Calculated properties

formula, symmetry, method, remark, result
monoclinic CuMgF₅ (copper magnesium fluoride), No. 14, r2SCAN shifted to the HSE06 gap, -, lowest photon energy with direct absorption coefficient α_dir ≥ 1 μm⁻¹ 3.72 eV; theoretical energy difference ΔE (absorption onset minus band gap) 0.00 eV; lowest photon energy with direct absorption coefficient α_dir ≥ 10 μm⁻¹ 3.99 eV; α_dir(589 nm) 0.00 per μm; photovoltaic efficiency limit of a 0.5 μm film from direct optical transitions 0.5 %
monoclinic PbSnBr₄ (lead tin bromide), No. 10, r2SCAN shifted to the HSE06 gap with spin–orbit coupling, -, theoretical energy difference ΔE (absorption onset minus band gap) 0.31 eV; lowest photon energy with direct absorption coefficient α_dir ≥ 10 μm⁻¹ 3.61 eV; α_dir(589 nm) 0.00 per μm; photovoltaic efficiency limit of a 0.5 μm film from direct optical transitions 7.4 %
monoclinic La₂YScSe₆ (lanthanum yttrium scandium selenide), No. 14, r2SCAN+rVV10, -, elastic tensor component C46 1.2 GPa
tetragonal Li₂PuAsN, No. 140, r²SCAN, -, electron occupation of the 4p subshell per arsenic atom 4.0; occupied As 4p band center relative to the valence band maximum -1.77 eV; electron occupation of the 2p subshell per nitrogen atom 4.0; occupied N 2p band center relative to the valence band maximum -2.74 eV
monoclinic Rb₂Cu₃F₈ (rubidium copper fluoride), No. 12, HSE06, -, largest magnitude of the magnetisation integrated over one Cu-centred atomic sphere 0.83 μB
TaNbGe, Pnma, r²SCAN, -, V/N 17.0 Å^3/atom
hexagonal BaAs (barium arsenide), No. 187, r2SCAN+rVV10, -, effective mass of electrons in the (001) plane 0.70 mₑ; electron m* (∥ c) 0.083 mₑ
monoclinic Sr₂ZrSnO₆ (strontium zirconium tin oxide), No. 14, r²SCAN, -, Zr quadrupolar coupling constant CQ (absolute value) 3.73 MHz; highest pure quadrupole resonance frequency of zirconium 1.08 MHz; Sn-site Vzz 0.77 ×10²¹ V/m²; asymmetry parameter of the electric field gradient at Sn 0.39
monoclinic TaSe₂I₂, No. 12, r2SCAN+rVV10, -, Ta-site Vzz 18.8 ×10²¹ V/m²; asymmetry parameter of the electric field gradient at Ta 0.40; Ta quadrupolar coupling constant CQ (absolute value) 1445 MHz; highest pure quadrupole resonance frequency of tantalum 304 MHz; I-site Vzz -40.9 ×10²¹ V/m²; asymmetry parameter of the electric field gradient at I 0.80
Co4PdS8, C2/m, r²SCAN, -, enthalpy of formation -0.41 eV per atom
rhombohedral CrHfN₂ (chromium hafnium nitride), No. 166, HSE06, -, theoretical E_gap 0.00 eV
tetragonal BaNi₂Si₂ (barium nickel silicide), No. 129, r²SCAN, -, ε1 at 633 nm -2.2; imaginary part of the dielectric constant at a wavelength of 633 nm 14
Y2CoPd, P4/mmm, r²SCAN, -, "mean ε2 over 800–2500 nm (interband only, no Drude term) 14"
tetragonal intermetallic Ti₅Ru₄In, No. 123, r²SCAN, -, shear modulus μ 91.7 GPa; E 235 GPa; Poisson ratio (ν) 0.28; theoretical density 8.23 g/cm³; bulk modulus −V(∂P/∂V) 174 GPa; universal anisotropy index A^U 0.62
tetragonal Sr₂Rh₃PdSb₄ (strontium rhodium palladium antimonide), No. 115, r²SCAN, -, electron occupation of the 5p subshell per antimony atom 3.6; occupied Sb 5p band center relative to the Fermi level -3.55 eV
tetragonal intermetallic V₂Re, No. 139, r²SCAN, -, ε2 at 3 eV excluding the intraband (Drude) term 23; ε2 at 5 eV excluding the intraband (Drude) term 15
monoclinic Cu₅Ge₂S₇, No. 5, r²SCAN, -, electron occupation of the 3d subshell per copper atom 9.7; occupied Cu 3d band center relative to the Fermi level -2.14 eV; electron occupation of the 4s subshell per germanium atom 1.3; occupied Ge 4s band center relative to the Fermi level -10.62 eV; electron occupation of the 4p subshell per germanium atom 2.2; electron occupation of the 3p subshell per sulfur atom 4.7
orthorhombic intermetallic CaRh₂Ga₃, No. 63, r²SCAN, -, unscreened Drude plasma energy 3.84 eV; lowest principal unscreened plasma frequency 3.36 eV; energy of the lowest plasmon mode 14.13 eV; −Re(ε)/Im(ε) at a wavelength of 633 nm 0.35; αs (opaque sample) 40 %; visible light transmittance of a 10 nm film 36 %
SrMnF6, P-31c, r2SCAN+U, -, "largest spin magnetic moment in an atom-centered sphere 2.50 μB; average spin splitting in the highest 1 eV of occupied states 0.006 eV; average spin splitting within 1 eV above the conduction band minimum 0.002 eV; altermagnetic stabilisation energy, min E_other − min EAM 0.0 meV per magnetic atom"
Au5Bi4, I4/mmm, r²SCAN, -, electron occupation of the 5d subshell per gold atom 9.7; occupied Au 5d band center relative to the Fermi level -4.50 eV; electron occupation of the 6s subshell per bismuth atom 1.9; occupied Bi 6s band center relative to the Fermi level -11.04 eV; electron occupation of the 6p subshell per bismuth atom 3.2; occupied Bi 6p band center relative to the Fermi level -3.43 eV
monoclinic AgSnGe₂Te₄, No. 10, r2SCAN+rVV10, -, NN Ge–Te separation 2.93 angstrom; NN Ag–Te separation 2.99 angstrom; NN Sn–Te separation 3.05 angstrom
monoclinic K₃PmSm₂Se₆ (potassium promethium samarium selenide), No. 12, r2SCAN+rVV10, 4f levels left out, convex hull distance ΔE_hull 0.0 meV per atom; theoretical density 4.82 g/cm³
rhombohedral Eu₃US₆ (europium uranium sulfide), No. 148, HSE06, -, theoretical E_gap 0.00 eV
cubic AlTa₇N₈ (aluminum tantalum nitride), No. 225, r²SCAN, -, electronic DOS at the Fermi energy 0.42 per eV per atom
hexagonal intermetallic SrPtAl₉, No. 194, r²SCAN, -, worst-axis ρ0λ 26.7 ×10⁻¹⁶ Ω m²
cubic MnPuF₆ (manganese plutonium fluoride), No. 225, r2SCAN+U, -, ΔE to next VB (same spin) 0.51 eV
rhombohedral Eu₄N₂HBr, No. 166, HSE06, -, theoretical E_gap 0.60 eV
triclinic CoV₃(PO₄)₆, No. 1, r2SCAN+U, -, Co-site Vzz 20.3 ×10²¹ V/m²; asymmetry parameter of the electric field gradient at Co 0.01; Co quadrupolar coupling constant CQ (absolute value) 206 MHz; highest pure quadrupole resonance frequency of cobalt 44.2 MHz
Sc2Mg3, R-3m, r²SCAN, -, enthalpy of formation 0.03 eV per atom
Li2BaMg2Ge2, R-3m, r²SCAN, -, plasma energy ħω_p 0.66 eV; rms Fermi velocity ⟨v_F²⟩^(1/2) 2.63 ×10⁵ m/s; ρ0 × λ 312 ×10⁻¹⁶ Ω m²; min. plasma freq. 0.64 eV; maximum Drude plasma frequency 0.67 eV; resistivity × MFP along the best axis 302 ×10⁻¹⁶ Ω m²
tetragonal La₂RhPd₃As₄ (lanthanum rhodium palladium arsenide), No. 115, r²SCAN, -, ε2 at 0.5 eV excluding the intraband (Drude) term 71; ε2 at 0.75 eV excluding the intraband (Drude) term 54; ε2 at 1 eV excluding the intraband (Drude) term 28; ε2 at 1.25 eV excluding the intraband (Drude) term 20; ε2 at 1.5 eV excluding the intraband (Drude) term 15; ε2 at 2 eV excluding the intraband (Drude) term 13
orthorhombic Hf₄O (hafnium oxide), No. 64, r²SCAN, -, average volume of hafnium atoms by Bader partitioning 20.3 Å³; average volume of oxygen atoms by Bader partitioning 9.9 Å³